Computed values

Formula; System; Method; Remark; Result
gaseous WF2(NH2)⁻; triplet, anion of: amidodifluorotungsten; ωB97M-V//ωB97X-D3(BJ); the singlet is spin-contaminated, so the true gap may differ much; electronic energy of the singlet relative to the triplet 0.24 eV
low-density non-crystalline InGaZnO4 (mass density 5.24 g/cm³); "10 O atoms (those within 4 Å of the defect) at an O vacancy holding one H (charge +1; as H on metal; the missing O was bonded to 2 Ga and 1 Zn; nearest metals Ga at 1.9 Å, Zn at 2.7 Å, Ga at 3.1 Å, Zn at 3.2 Å and Ga at 3.3 Å)"; r2SCAN meta-GGA; "not checked against measurements; a learned potential made the glass; without the cell's charged background, about 0.2 eV higher per unit of positive charge"; mean initial-state O 1s binding-energy shift (relative to the same atoms without the defect) 0.07 eV